First-principles data

At the r2SCAN level, a single vacancy at the (111) surface of face-centered cubic copper (ideal cut) (remark: this method missed its lab check on pure metals' adatoms) shows an energy barrier to migration of 0.74 eV and an activation energy of diffusion, formation plus migration of 1.61 eV.
At the r2SCAN level, interstitial Na diffusion in silicon (Si) (path: the lowest for long-range travel, charge +1) shows an E_mig of 1.20 eV.
According to RPBE on r²SCAN geometries, interstitial Cu diffusion in vanadium aluminum carbide (V2AlC) (space group P6_3/mmc, no. 194) (remark: not checked against measurements) has an in-plane migration barrier, (001) plane of 0.63 eV, an upper bound on the 3D migration barrier of 6.82 eV and a dissolution energy of Cu at the rate-limiting saddle point (reference: bulk copper) of 2.69 eV.
At the PBEsol level, vacancy-mediated B diffusion on the Y sublattice in cubic yttrium oxide (path: the lowest for long-range travel, charge -3) (remark: not checked against measurements) shows an E_mig of 2.51 eV.
According to optB86b-vdW on r²SCAN geometries, Al migration by the vacancy mechanism in TiSi2 (space group Fddd) (on Si's site, paired with a vacancy of Si, axes a < b < c) (remark: not checked against measurements; activation energies built on it missed their lab check) has a migration barrier in all three dimensions of 0.69 eV and a maximum saddle-point energy of the dopant-moving jumps, with the lowest dopant–vacancy pair as zero of 0.48 eV.
According to PBEsol on r²SCAN geometries, W diffusion via vacancies in nickel monoaluminide (NiAl) (space group Pm-3m, no. 221) (on Ni's site, paired with a vacancy of Ni) (remark: not checked against measurements; an upper bound; activation energies built on it missed their lab check) has a migration barrier in all three dimensions of 2.68 eV and a maximum saddle-point energy of the dopant-moving jumps, with the lowest dopant–vacancy pair as zero of 2.68 eV.
According to PBEsol, Fe migration by the interstitial mechanism in wurtzite GaN (space group P63mc) (path: the lowest for long-range travel within one plane, charge +2) (remark: not checked against measurements) has an E_mig of 1.06 eV and a pressure derivative of the migration barrier, dE_m/dP of 2.4 Å^3.
According to r2SCAN, interstitial B diffusion in 4H-silicon carbide (path: the lowest for long-range travel within one plane, charge +3) (remark: not checked against measurements) has an E_mig of 1.38 eV.
According to RPBE on r²SCAN geometries, Co diffusion via vacancies in titanium nitride (TiN) (space group Fm-3m, no. 225) (on N's site, paired with a vacancy of N) (remark: not checked against measurements; activation energies built on it missed their lab check) has a migration barrier in all three dimensions of 2.29 eV and a maximum saddle-point energy of the dopant-moving jumps, with the lowest dopant–vacancy pair as zero of 0.90 eV.
At the PBEsol level, the Ru adatom on the Al/Ru-terminated (110) surface of Os2Al3-type Ru2Al3 (ideal cut) (remark: the same calculation in r2SCAN missed its lab check on pure metals' adatoms; its lowest form is Ru on Al's site plus Al adatom; this ideal face wouldn't be stable in equilibrium; uses lower magnetic states in which it wasn't relaxed) shows a migration barrier parallel to [-110] of 1.44 eV, a ΔEf + ΔEm for diffusive transport along [-110], stoichiometric crystal at 300 °C of 2.81 eV, an energy barrier for migration parallel to [-110] from the lowest metastable minimum on the path of 0.50 eV, an E_saddle (along [-110], relative to the unreconstructed defect) of 0.60 eV, a barrier height for migration crosswise to [-110] of 1.68 eV and a ΔEf + ΔEm for diffusive transport perpendicular to [-110], stoichiometric crystal at 300 °C of 3.05 eV.
At the HSE06 level, interstitial vanadium diffusion in germanium (Ge) (path: the lowest for long-range travel, charge +1) (remark: a doubtful electronic state) shows an E_mig of 0.65 eV.
At the RPBE level, atomic Ru adsorbed on the Al-terminated (210) facet of RuAl (structure type CsCl) (ideal cut, lowest-energy termination) (remark: the same calculation in r2SCAN missed its lab check on pure metals' adatoms; its lowest form is Ru on Al's site plus Al adatom; a lower path may exist; uses lower magnetic states in which it wasn't relaxed) shows a barrier height for migration crosswise to [001] of 1.67 eV, a ΔEf + ΔEm for diffusive transport perpendicular to [001], stoichiometric crystal at 300 °C of 2.90 eV and a diffusion barrier across [001] measured from the lowest-energy metastable state on the pathway of 1.67 eV.
At the RPBE level, interstitial B diffusion in nickel (Ni) (path: the lowest for long-range travel) shows an E_mig of 1.41 eV.
At the r2SCAN level, W diffusion via vacancies in titanium carbide (TiC) (space group Fm-3m, no. 225) (on Ti's site, paired with a vacancy of Ti) (remark: not checked against measurements; a lower, disordered structure isn't counted; a lower path may be missing; activation energies built on it missed their lab check) shows a migration barrier in all three dimensions of 5.42 eV and a maximum saddle-point energy of the dopant-moving jumps, with the lowest dopant–vacancy pair as zero of 5.37 eV.
At the optB86b-vdW on r²SCAN geometries level, interstitial Cu diffusion in tantalum diboride (TaB2) (space group P6/mmm, no. 191) (remark: not checked against measurements) shows a migration barrier in all three dimensions of 3.32 eV, a dissolution energy of Cu at the rate-limiting saddle point (reference: bulk copper) of 9.13 eV, an energy of the true interstitial relative to the lowest-energy configuration, in which it occupies a host site of 3.05 eV and an activation energy for migration as a true interstitial, with no stop on a host atom's site of 0.27 eV.
According to RPBE, the Si-site vacancy at the Si-terminated surface of the FeB-type HfSi(100) slab (ideal cut, lowest-energy termination) (remark: the same calculation in r2SCAN missed its lab check on pure metals' adatoms; its lowest form is 2 × Si vacancy plus Si adatom; this ideal face wouldn't be stable in equilibrium) has a migration barrier parallel to [010] of 1.57 eV, an energy barrier for migration parallel to [010] from the lowest metastable minimum on the path of 1.49 eV, a barrier height for migration crosswise to [010] of 1.18 eV and a saddle-point energy for hopping across [010], referenced to the unreconstructed defect of 1.10 eV.
At the PBEsol level, a surface Si vacancy on Si-terminated NbSi2(10-12) (C40 structure) (ideal cut, lowest-energy termination) (remark: the same calculation in r2SCAN missed its lab check on pure metals' adatoms; a lower path may exist; this ideal face wouldn't be stable in equilibrium) shows a migration barrier parallel to [010] of 0.36 eV, a ΔEf + ΔEm for diffusive transport along [010], stoichiometric crystal at 300 °C of 1.16 eV, a barrier height for migration crosswise to [010] of 1.33 eV and a ΔEf + ΔEm for diffusive transport perpendicular to [010], stoichiometric crystal at 300 °C of 2.13 eV.
According to PBEsol, interstitial Co diffusion in HZO (HfZrO4) (space group Pc, no. 7) (an ordered alloy, path: the lowest for long-range travel along one line, charge +3) (remark: a change of spin could lower the barrier; not checked against measurements) has an E_mig of 3.10 eV.
At the PBEsol level, Al on Ta's site paired with one Ta vacancy in Al3Ta (space group I4/mmm) (D022 structure) (remark: the same calculation in r2SCAN missed its lab check on diffusion in compounds) shows an in-plane migration energy Em (⊥ c) of 4.47 eV, a Q⊥c (formation plus migration), stoichiometric crystal at 300 °C of 7.86 eV, a diffusion barrier within the basal plane with the lowest metastable state along the pathway as the energy zero of 4.31 eV, a migration energy along the c axis of 5.32 eV, a Q∥c (formation plus migration), stoichiometric crystal at 300 °C of 8.71 eV and a migration barrier along the c axis relative to the lowest metastable state on the path of 4.98 eV.
At the RPBE on r²SCAN geometries level, Rh migration by the vacancy mechanism in Mo (space group Im-3m) (on Mo's site, paired with a vacancy of Mo) (remark: not checked against measurements) shows a migration barrier in all three dimensions of 1.16 eV, a maximum saddle-point energy of the dopant-moving jumps, with the lowest dopant–vacancy pair as zero of 0.78 eV and a solute–vacancy binding enthalpy at 0 K (positive when the pair is bound) of 0.50 eV.
According to RPBE, the zirconium adatom on the aluminum/zirconium-terminated (110) face of L1_2-ordered Zr3Al (ideal cut, lowest-energy termination) (remark: the same calculation in r2SCAN missed its lab check on pure metals' adatoms; its lowest form is Zr on Al's site plus Al adatom; this ideal face wouldn't be stable in equilibrium) has a migration barrier parallel to [001] of 1.60 eV, a ΔEf + ΔEm for diffusive transport along [001], stoichiometric crystal at 300 °C of 1.86 eV, an energy barrier for migration parallel to [001] from the lowest metastable minimum on the path of 1.51 eV, an E_saddle (along [001], relative to the unreconstructed defect) of 1.51 eV, a barrier height for migration crosswise to [001] of 0.65 eV and a ΔEf + ΔEm for diffusive transport perpendicular to [001], stoichiometric crystal at 300 °C of 0.90 eV.
At the PBEsol level, Mg migration by the vacancy mechanism in hcp Co (space group P63/mmc) (path: the lowest for long-range travel, on Co's site, paired with a vacancy of Co) shows an E_mig of 1.18 eV.
According to r2SCAN, diffusion of the Mo self-interstitial along the (112)[1-10] symmetric tilt grain boundary in C11b MoSi2 (remark: not checked against measurements; a path might leave an antisite behind) has an Em along [11-1] of 2.75 eV, a lowest-direction migration energy relative to bulk of 0.92 eV and a migration barrier in the easiest direction minus the bulk's, plus the segregation energy of -5.01 eV.
At the RPBE level, a Si interstitial (Si_i) in yttrium monosilicide (YSi) (space group Cmcm, no. 63) (remark: the same calculation in r2SCAN missed its lab check on diffusion in compounds; a lower path may exist) shows a migration energy along a of 1.22 eV, a total activation enthalpy of diffusion along [100], ΔHf + ΔHm, at stoichiometry and 300 °C of 4.15 eV, an Em along b of 1.22 eV, a b-axis diffusion activation energy, E_f + Em, stoichiometric crystal at 300 °C of 4.15 eV, a migration energy along the c axis of 0.79 eV and a Q∥c (formation plus migration), stoichiometric crystal at 300 °C of 3.73 eV.
According to RPBE, the Hf vacancy on the Hf/Si-terminated (101) surface of CuAl2-type Hf2Si (ideal cut, lowest-energy termination) (remark: the same calculation in r2SCAN missed its lab check on pure metals' adatoms; this ideal face wouldn't be stable in equilibrium; the path runs obliquely to this direction) has a migration barrier parallel to [-1-11] of 2.38 eV, a ΔEf + ΔEm for diffusive transport along [-1-11], stoichiometric crystal at 300 °C of 2.91 eV, a barrier height for migration crosswise to [-1-11] of 2.38 eV and a ΔEf + ΔEm for diffusive transport perpendicular to [-1-11], stoichiometric crystal at 300 °C of 2.91 eV.
At the RPBE level, the Si adatom on Si-terminated W5Si3-type W5Si3(101) (top atoms shifted to the lowest form found in the cut's own cell) (remark: the same calculation in r2SCAN missed its lab check on pure metals' adatoms; a lower form of the defect may exist; uses lower magnetic states in which it wasn't relaxed) shows a migration barrier parallel to [-1-11] of 1.09 eV and a ΔEf + ΔEm for diffusive transport along [-1-11], stoichiometric crystal at 300 °C of 1.42 eV.
At the r2SCAN level, vacancy-mediated Ge diffusion on the Ta sublattice in θ-tantalum nitride (space group P-6m2, no. 187) (path: the lowest for long-range travel within one plane) (remark: not checked against measurements) shows an E_mig of 2.94 eV.
According to RPBE, the Ni adatom on Si-terminated fluorite NiSi2(311) (ideal cut, lowest-energy termination) (remark: the same calculation in r2SCAN missed its lab check on pure metals' adatoms; its lowest form is Ni on Si's site plus Si adatom; a lower path may exist; a lower form of the defect may exist; this ideal face wouldn't be stable in equilibrium) has a migration barrier parallel to [0-11] of 0.81 eV, an energy barrier for migration parallel to [0-11] from the lowest metastable minimum on the path of 0.66 eV, an E_saddle (along [0-11], relative to the unreconstructed defect) of 0.66 eV, a barrier height for migration crosswise to [0-11] of 1.60 eV and a diffusion barrier across [0-11] measured from the lowest-energy metastable state on the pathway of 1.46 eV.
At the RPBE level, a single vacancy at the (210) surface of face-centered cubic aluminum (ideal cut) (remark: the same calculation in r2SCAN missed its lab check on pure metals' adatoms; this ideal face wouldn't be stable in equilibrium) shows a migration barrier parallel to [001] of 0.57 eV and a barrier height for migration crosswise to [001] of 0.60 eV.
At the HSE06 level, Au migration by the interstitial mechanism in C (space group Fd-3m) (path: the lowest for long-range travel, charge -1) shows an E_mig of 7.67 eV.
According to PBEsol, calcium-on-aluminum-site plus aluminum monovacancy pair in Al4Ca (space group I4/mmm, no. 139) (remark: the same calculation in r2SCAN missed its lab check on diffusion in compounds) has an in-plane migration energy Em (⊥ c) of 1.40 eV, a Q⊥c (formation plus migration), stoichiometric crystal at 300 °C of 3.47 eV, a diffusion barrier within the basal plane with the lowest metastable state along the pathway as the energy zero of 1.05 eV, a migration energy along the c axis of 2.26 eV and a Q∥c (formation plus migration), stoichiometric crystal at 300 °C of 4.32 eV.
According to r2SCAN, Hf diffusion via vacancies in copper dialuminide (CuAl2) (space group I4/mcm, no. 140) (on Al's site, paired with a vacancy of Al) (remark: not checked against measurements; activation energies built on it missed their lab check) has an in-plane migration barrier, (110) plane of 1.83 eV, an upper bound on the 3D migration barrier of 3.05 eV and a maximum saddle-point energy of the dopant-moving jumps, with the lowest dopant–vacancy pair as zero of 1.83 eV.